First-principles data

Q: What does LDA give for Tl2PbSe3 (P-1) (on the lattice of Tl2SnSe3)?
A: The DOS near EF (about ±0.4 eV) is 0.367 states/eV per atom.

Task: estimate the rev-vdW-DF2 result for hexagonal InBN₂ (P6̄m2, No. 187) (in the unit cell of GaBN₂).
Answer: DOS near EF (about ±0.2 eV) 0.304 states/eV per atom and average Fermi velocity 2.895 10⁵ m/s